Relaxed structures from a DFT study of Ag on Si's site at the 90° Shockley partial in Si (Fd-3m)

They can include metastable forms and reference structures, such as a clean host or a free molecule. Learned potentials proposed many of the starting structures, and made any amorphous part.

The defect in the dipole's cell (AgSi575, charge -1), relaxed in r2SCAN:
576
Lattice="18.8602 -18.9094 0.0129 21.0645 18.9094 -0.0214 0 0 15.3992" pbc="T T T"
Si 19.638 -16.152 0.019
Si 21.826 -15.352 0.02
Si 15.073 -12.992 0.016
Si 21.737 -12.995 0.014
Si 17.294 -12.2 0.018
Si 23.922 -12.168 0.013
Si 10.551 -9.859 0.017
Si 17.266 -9.835 0.013
Si 23.901 -9.826 0.008
Si 19.492 -9.052 0.011
Si 19.529 -6.69 0.009
Si 26.132 -6.709 0.002
Si 8.257 -5.882 0.01
Si 15.077 -5.895 0.002
Si 21.758 -5.905 0.003
Si 28.345 -5.95 0.038
Si 15.181 -3.53 0
Si 3.672 -2.759 0.02
Si 17.75 -0.406 0.009
Si 1.077 0.394 0.031
Si 20.265 2.746 0.002
Si 34.016 2.711 0.017
Si 7.339 2.783 0.002
Si 13.746 2.891 0.015
Si 22.516 3.542 0
Si 15.955 3.605 0.005
Si 36.224 3.552 0.008
Si 29.36 5.842 0.024
Si 16.012 5.942 0.009
Si 22.617 5.902 0.002
Si 11.65 6.716 -0.006
Si 18.223 6.711 0.002
Si 24.861 6.681 0.002
Si 31.61 6.651 0
Si 11.645 9.032 0.004
Si 24.889 9.048 0.002
Si 18.24 9.058 0.006
Si 13.837 9.831 0.027
Si 20.448 9.85 -0.001
Si 27.125 9.832 0.014
Si 20.411 12.206 -0.002
Si 27.099 12.207 0.002
Si 16.001 12.943 -0.009
Si 22.62 12.996 -0.005
Si 22.526 15.354 -0.007
Si 18.088 16.133 -0.01
Si 28.419 -3.603 0.109
Si 3.343 -0.4 0.082
Si 7.629 0.422 0.073
Si 29.33 3.448 0.052
Si 13.802 12.17 0.05
Si 30.621 -2.849 0.198
Si 13.354 0.608 0.261
Si 31.141 -0.597 0.674
Si 11.14 0.61 1.254
Si 33.344 -0.6 1.671
Si 11.725 -3.424 1.804
Si 10.581 2.86 1.761
Si 16.324 -16.145 1.944
Si 18.524 -15.345 1.946
Si 18.424 -12.988 1.939
Si 25.025 -12.965 1.923
Si 13.898 -12.251 1.939
Si 20.631 -12.199 1.937
Si 13.896 -9.859 1.93
Si 20.601 -9.843 1.933
Si 27.188 -9.827 1.909
Si 16.136 -9.06 1.939
Si 29.409 -9.11 1.933
Si 9.431 -9.036 1.943
Si 22.809 -9.045 1.933
Si 29.401 -6.79 1.946
Si 16.173 -6.684 1.939
Si 22.84 -6.694 1.93
Si 9.436 -6.633 1.93
Si 18.422 -5.906 1.934
Si 25.056 -5.914 1.924
Si 11.69 -5.822 1.868
Si 25.155 -3.561 1.917
Si 18.541 -3.543 1.928
Si 33.76 -2.89 1.943
Si 20.8 -2.756 1.907
Si 14.066 -2.703 1.903
Si 21.059 -0.402 1.906
Si 27.616 -0.416 1.874
Si 23.33 0.383 1.853
Si 37.708 0.403 1.919
Si 23.626 2.737 1.912
Si 4.074 2.757 1.935
Si 16.97 2.757 1.935
Si 32.732 3.391 1.932
Si 19.196 3.546 1.929
Si 25.915 3.502 1.911
Si 6.226 3.603 1.906
Si 12.717 3.717 1.926
Si 32.721 5.806 1.921
Si 19.295 5.902 1.928
Si 25.986 5.878 1.919
Si 12.738 6.022 1.939
Si 14.948 6.741 1.936
Si 21.519 6.698 1.926
Si 8.343 6.761 1.864
Si 28.265 9.037 1.939
Si 14.946 9.071 1.947
Si 21.549 9.059 1.927
Si 17.146 9.849 1.932
Si 23.773 9.852 1.923
Si 17.103 12.193 1.93
Si 23.746 12.215 1.924
Si 19.297 12.988 1.925
Si 25.972 13.01 1.927
Si 19.2 15.339 1.917
Si 21.387 16.142 1.917
Si 21.078 18.501 1.929
Si 31.589 -6.01 2.03
Si 4.826 -3.534 1.951
Si 27.363 -2.773 1.976
Si 7.053 -2.708 1.957
Si 14.538 -0.376 2.006
Si 4.475 0.411 2.002
Si 16.755 0.401 1.957
Si 30.383 2.655 2.033
Si 28.248 6.64 1.961
Si 31.594 -3.684 2.121
Si 6.789 -0.343 2.108
Si 29.811 0.349 2.329
Si 11.239 -0.346 3.462
Si 34.252 0.339 3.686
Si 9.47 3.677 3.696
Si 26.092 -9.074 3.84
Si 12.778 -9.028 3.846
Si 12.796 -6.629 3.824
Si 28.341 -3.736 3.839
Si 21.855 -3.551 3.841
Si 24.079 -2.762 3.835
Si 10.663 -2.651 3.753
Si 24.301 -0.405 3.818
Si 36.563 -0.416 3.79
Si 26.516 0.382 3.764
Si 33.985 2.707 3.83
Si 13.692 2.771 3.829
Si 22.527 3.538 3.839
Si 36.209 3.533 3.838
Si 22.627 5.905 3.844
Si 9.451 6.001 3.766
Si 24.87 6.699 3.837
Si 24.903 9.071 3.843
Si 27.142 12.258 3.847
Si 22.609 12.985 3.849
Si 22.506 15.341 3.846
Si 18.108 16.146 3.847
Si 19.646 -16.148 3.871
Si 21.832 -15.344 3.871
Si 15.065 -13.009 3.859
Si 21.735 -12.994 3.863
Si 17.289 -12.213 3.861
Si 23.927 -12.197 3.857
Si 10.548 -9.866 3.863
Si 23.892 -9.854 3.855
Si 17.265 -9.848 3.858
Si 19.49 -9.061 3.857
Si 19.526 -6.7 3.854
Si 26.095 -6.745 3.851
Si 28.31 -6.045 3.862
Si 15.06 -5.869 3.862
Si 21.751 -5.907 3.853
Si 8.321 -5.801 3.864
Si 34.821 -3.61 3.893
Si 15.14 -3.493 3.864
Si 8.31 -3.388 3.854
Si 3.645 -2.768 3.868
Si 17.437 -2.743 3.857
Si 3.331 -0.408 3.873
Si 17.733 -0.393 3.917
Si 1.099 0.403 3.85
Si 13.439 0.416 3.901
Si 20.005 0.394 3.866
Si 20.276 2.747 3.851
Si 26.983 2.711 3.87
Si 7.295 2.887 3.857
Si 15.905 3.554 3.857
Si 29.354 5.83 3.915
Si 15.991 5.909 3.861
Si 31.608 6.639 3.855
Si 18.207 6.689 3.854
Si 11.644 6.765 3.856
Si 18.23 9.041 3.855
Si 11.637 9.084 3.867
Si 13.852 9.816 3.884
Si 20.438 9.839 3.854
Si 27.146 9.868 3.854
Si 13.833 12.14 3.921
Si 20.4 12.196 3.853
Si 16.012 12.956 3.87
Si 30.468 -2.867 4.042
Si 29.321 3.432 3.978
Si 7.704 0.598 4.124
Si 29.905 -0.613 4.531
Si 9.909 0.601 5.123
Si 27.69 -0.604 5.509
Si 10.447 2.844 5.628
Si 11.718 -3.434 5.739
Si 27.296 -2.891 5.698
Si 33.408 -0.428 5.719
Si 37.691 0.394 5.711
Si 8.357 6.744 5.715
Si 21.096 18.509 5.747
Si 16.297 -16.155 5.789
Si 18.505 -15.358 5.793
Si 18.413 -12.999 5.79
Si 25.023 -12.949 5.796
Si 13.941 -12.204 5.783
Si 20.622 -12.21 5.788
Si 20.589 -9.854 5.785
Si 13.917 -9.828 5.77
Si 27.194 -9.833 5.762
Si 22.797 -9.063 5.779
Si 29.399 -9.07 5.799
Si 9.429 -9.042 5.789
Si 16.153 -9.047 5.78
Si 16.187 -6.679 5.776
Si 22.82 -6.716 5.779
Si 29.387 -6.746 5.819
Si 9.435 -6.642 5.785
Si 18.432 -5.905 5.779
Si 25.03 -5.946 5.775
Si 11.685 -5.83 5.763
Si 4.812 -3.552 5.782
Si 25.092 -3.609 5.764
Si 18.542 -3.546 5.774
Si 20.792 -2.753 5.772
Si 33.7 -2.792 5.792
Si 7.024 -2.711 5.771
Si 14.031 -2.698 5.817
Si 21.073 -0.402 5.785
Si 4.316 0.405 5.824
Si 16.6 0.405 5.844
Si 23.313 0.4 5.77
Si 16.959 2.749 5.784
Si 4.078 2.769 5.784
Si 23.603 2.754 5.775
Si 19.195 3.537 5.775
Si 32.857 3.511 5.787
Si 6.236 3.626 5.801
Si 12.662 3.573 5.753
Si 25.869 3.554 5.765
Si 12.705 5.916 5.763
Si 19.295 5.898 5.778
Si 25.967 5.914 5.77
Si 32.784 5.885 5.775
Si 14.912 6.698 5.789
Si 21.523 6.687 5.773
Si 28.226 6.677 5.806
Si 14.927 9.04 5.81
Si 21.55 9.049 5.775
Si 28.256 9.059 5.786
Si 17.136 9.818 5.783
Si 23.775 9.836 5.774
Si 17.103 12.161 5.786
Si 23.742 12.201 5.771
Si 19.291 12.987 5.779
Si 25.965 12.994 5.772
Si 19.198 15.345 5.782
Si 21.389 16.145 5.776
Si 31.59 -6 5.855
Si 31.578 -3.676 5.917
Si 6.525 -0.377 5.884
Si 14.276 -0.338 5.947
Si 30.633 2.688 5.886
Si 31.224 0.378 6.176
Si 9.816 -0.377 7.309
Si 26.774 0.379 7.508
Si 28.374 -3.573 7.624
Si 10.412 -2.683 7.596
Si 24.47 -0.414 7.633
Si 34.506 0.369 7.611
Si 27.022 2.728 7.641
Si 9.465 3.667 7.587
Si 9.441 5.988 7.641
Si 19.638 -16.152 7.719
Si 21.826 -15.351 7.719
Si 15.071 -12.995 7.714
Si 21.738 -12.994 7.713
Si 17.292 -12.202 7.716
Si 23.922 -12.165 7.712
Si 10.551 -9.857 7.716
Si 17.264 -9.836 7.711
Si 23.9 -9.823 7.707
Si 19.489 -9.053 7.71
Si 12.788 -9.048 7.697
Si 26.107 -9.041 7.686
Si 12.82 -6.663 7.674
Si 19.527 -6.692 7.709
Si 26.129 -6.7 7.7
Si 8.258 -5.882 7.71
Si 15.078 -5.895 7.705
Si 21.754 -5.904 7.707
Si 28.335 -5.919 7.735
Si 34.767 -3.63 7.713
Si 8.185 -3.51 7.698
Si 15.183 -3.53 7.705
Si 21.869 -3.546 7.697
Si 3.672 -2.759 7.722
Si 17.46 -2.757 7.705
Si 24.109 -2.763 7.702
Si 17.751 -0.407 7.712
Si 36.715 -0.411 7.669
Si 1.077 0.395 7.733
Si 19.992 0.394 7.694
Si 20.266 2.745 7.705
Si 34.013 2.708 7.716
Si 7.339 2.784 7.701
Si 13.747 2.89 7.717
Si 22.517 3.541 7.705
Si 29.333 3.453 7.738
Si 36.222 3.55 7.705
Si 15.956 3.605 7.707
Si 29.362 5.844 7.717
Si 16.013 5.941 7.712
Si 22.618 5.901 7.704
Si 11.647 6.726 7.68
Si 18.224 6.711 7.704
Si 24.862 6.68 7.707
Si 31.611 6.653 7.698
Si 11.637 9.044 7.691
Si 24.889 9.048 7.704
Si 18.24 9.058 7.71
Si 13.833 9.834 7.735
Si 20.449 9.849 7.701
Si 27.125 9.832 7.715
Si 20.411 12.205 7.702
Si 27.099 12.207 7.702
Si 15.992 12.943 7.701
Si 22.621 12.995 7.698
Si 22.528 15.353 7.698
Si 18.073 16.132 7.705
Si 3.343 -0.4 7.782
Si 7.63 0.422 7.771
Si 13.792 12.172 7.786
Si 30.581 -2.847 7.865
Si 13.355 0.607 7.962
Si 31.126 -0.597 8.361
Si 11.14 0.612 8.953
Si 33.323 -0.605 9.37
Si 11.726 -3.424 9.505
Si 27.421 -2.709 9.492
Si 27.621 -0.383 9.527
Si 10.58 2.862 9.46
Si 16.32 -16.145 9.643
Si 18.521 -15.347 9.645
Si 18.423 -12.989 9.638
Si 25.021 -12.97 9.621
Si 13.9 -12.247 9.638
Si 20.629 -12.201 9.636
Si 13.898 -9.856 9.63
Si 20.601 -9.842 9.63
Si 27.181 -9.833 9.607
Si 16.139 -9.059 9.639
Si 29.398 -9.1 9.617
Si 9.431 -9.037 9.643
Si 22.808 -9.045 9.633
Si 16.177 -6.683 9.64
Si 22.854 -6.69 9.626
Si 9.436 -6.633 9.63
Si 18.426 -5.906 9.637
Si 25.071 -5.904 9.631
Si 11.69 -5.822 9.568
Si 18.546 -3.542 9.641
Si 25.227 -3.546 9.61
Si 20.806 -2.758 9.631
Si 14.067 -2.702 9.607
Si 21.068 -0.404 9.611
Si 23.341 0.382 9.562
Si 37.701 0.402 9.619
Si 23.632 2.734 9.616
Si 4.072 2.754 9.634
Si 16.97 2.756 9.636
Si 32.735 3.402 9.629
Si 19.198 3.545 9.632
Si 25.925 3.487 9.612
Si 6.224 3.599 9.604
Si 12.714 3.726 9.621
Si 32.725 5.813 9.62
Si 19.296 5.901 9.63
Si 25.991 5.866 9.621
Si 12.732 6.033 9.633
Si 14.945 6.742 9.637
Si 21.521 6.697 9.628
Si 8.34 6.758 9.559
Si 28.266 9.034 9.638
Si 21.551 9.058 9.628
Si 23.776 9.848 9.626
Si 17.141 9.851 9.634
Si 17.098 12.195 9.636
Si 23.748 12.212 9.626
Si 19.293 12.989 9.627
Si 25.973 13.009 9.627
Si 19.193 15.339 9.622
Si 21.382 16.14 9.619
Si 21.072 18.499 9.627
Si 29.35 -6.783 9.667
Si 31.535 -5.992 9.748
Si 4.829 -3.535 9.65
Si 33.667 -2.905 9.654
Si 7.055 -2.708 9.656
Si 14.537 -0.375 9.709
Si 4.476 0.409 9.701
Si 16.756 0.4 9.66
Si 30.39 2.675 9.722
Si 28.251 6.635 9.659
Si 14.941 9.071 9.652
Si 6.79 -0.343 9.807
Si 31.454 -3.662 9.858
Si 29.805 0.384 10.009
Si 11.238 -0.344 11.162
Ag 28.224 -3.811 11.438
Si 34.24 0.343 11.382
Si 9.468 3.679 11.395
Si 26.046 -9.138 11.538
Si 12.779 -9.027 11.546
Si 26.049 -6.835 11.546
Si 12.797 -6.628 11.524
Si 21.911 -3.554 11.548
Si 24.158 -2.775 11.539
Si 10.662 -2.65 11.453
Si 24.325 -0.418 11.52
Si 36.552 -0.414 11.488
Si 26.545 0.342 11.467
Si 1.094 0.396 11.547
Si 33.982 2.712 11.529
Si 13.688 2.779 11.527
Si 22.531 3.537 11.54
Si 36.207 3.535 11.537
Si 22.63 5.902 11.546
Si 9.448 6.003 11.464
Si 24.876 6.685 11.541
Si 24.907 9.062 11.545
Si 27.143 12.255 11.547
Si 22.61 12.986 11.547
Si 22.509 15.342 11.543
Si 18.078 16.146 11.541
Si 19.636 -16.158 11.57
Si 21.82 -15.36 11.571
Si 15.066 -13.007 11.558
Si 21.718 -13.016 11.562
Si 17.29 -12.212 11.561
Si 23.906 -12.232 11.556
Si 10.549 -9.865 11.563
Si 23.858 -9.902 11.553
Si 17.269 -9.847 11.558
Si 19.495 -9.06 11.557
Si 19.537 -6.699 11.554
Si 28.225 -6.177 11.598
Si 15.061 -5.869 11.562
Si 21.766 -5.908 11.552
Si 8.321 -5.802 11.564
Si 34.779 -3.607 11.587
Si 15.141 -3.493 11.567
Si 8.31 -3.389 11.554
Si 3.647 -2.769 11.565
Si 17.438 -2.744 11.563
Si 3.329 -0.409 11.571
Si 17.736 -0.394 11.619
Si 13.436 0.422 11.6
Si 20.01 0.393 11.567
Si 20.279 2.746 11.552
Si 26.996 2.68 11.574
Si 7.294 2.887 11.556
Si 15.903 3.554 11.556
Si 29.358 5.827 11.615
Si 15.989 5.907 11.56
Si 31.61 6.642 11.554
Si 18.205 6.689 11.552
Si 11.638 6.774 11.552
Si 18.229 9.04 11.552
Si 11.623 9.094 11.56
Si 13.839 9.825 11.581
Si 20.438 9.839 11.553
Si 27.148 9.863 11.554
Si 13.812 12.15 11.617
Si 20.402 12.195 11.55
Si 15.994 12.96 11.569
Si 29.329 3.429 11.68
Si 30.344 -2.753 11.8
Si 7.703 0.598 11.824
Si 29.921 -0.504 12.245
Si 9.908 0.603 12.823
Si 27.737 -0.613 13.235
Si 10.446 2.846 13.328
Si 25.246 -3.627 13.437
Si 11.715 -3.434 13.438
Si 33.41 -0.419 13.423
Si 37.689 0.395 13.406
Si 8.354 6.737 13.417
Si 21.093 18.507 13.445
Si 16.295 -16.154 13.488
Si 18.503 -15.359 13.493
Si 18.412 -12.999 13.49
Si 25.019 -12.955 13.496
Si 13.946 -12.196 13.484
Si 20.621 -12.211 13.488
Si 20.591 -9.854 13.486
Si 13.922 -9.823 13.47
Si 27.189 -9.842 13.459
Si 22.799 -9.066 13.478
Si 29.401 -9.093 13.517
Si 9.429 -9.043 13.489
Si 16.158 -9.043 13.48
Si 29.37 -6.782 13.511
Si 16.192 -6.677 13.475
Si 22.833 -6.715 13.481
Si 9.434 -6.643 13.486
Si 25.048 -5.959 13.466
Si 31.557 -5.985 13.54
Si 18.438 -5.904 13.476
Si 11.684 -5.83 13.462
Si 4.813 -3.552 13.481
Si 18.559 -3.546 13.472
Si 27.496 -2.92 13.533
Si 20.817 -2.757 13.464
Si 33.663 -2.787 13.488
Si 7.024 -2.711 13.47
Si 14.027 -2.697 13.515
Si 21.083 -0.405 13.484
Si 4.315 0.402 13.523
Si 16.598 0.406 13.542
Si 23.323 0.396 13.462
Si 16.958 2.75 13.482
Si 23.609 2.749 13.475
Si 4.076 2.765 13.483
Si 19.194 3.538 13.473
Si 25.882 3.526 13.471
Si 32.866 3.527 13.49
Si 6.234 3.621 13.501
Si 12.659 3.58 13.452
Si 12.7 5.924 13.461
Si 19.294 5.898 13.475
Si 25.974 5.894 13.475
Si 32.791 5.897 13.474
Si 14.91 6.698 13.485
Si 21.523 6.688 13.471
Si 28.229 6.671 13.508
Si 14.925 9.04 13.5
Si 21.55 9.049 13.473
Si 28.257 9.055 13.487
Si 17.133 9.819 13.478
Si 23.776 9.836 13.471
Si 17.104 12.161 13.475
Si 23.743 12.201 13.469
Si 19.29 12.988 13.473
Si 25.966 12.994 13.47
Si 19.197 15.345 13.465
Si 21.388 16.144 13.467
Si 31.518 -3.653 13.595
Si 6.525 -0.377 13.583
Si 14.274 -0.336 13.644
Si 30.645 2.714 13.601
Si 31.249 0.423 13.908
Si 9.814 -0.377 15.009
Si 26.781 0.343 15.227
Si 10.41 -2.684 15.295
Si 24.472 -0.419 15.33
Si 34.519 0.375 15.308
Si 9.464 3.667 15.289
Si 9.441 5.987 15.343
Si 12.788 -9.048 15.397
Si 26.108 -9.049 15.386
Si 12.819 -6.664 15.373
Si 34.787 -3.63 15.383
Si 8.184 -3.51 15.398
Si 21.904 -3.547 15.384
Si 17.459 -2.757 15.395
Si 24.162 -2.773 15.351
Si 36.724 -0.41 15.368
Si 19.99 0.395 15.386
Si 27.023 2.703 15.366
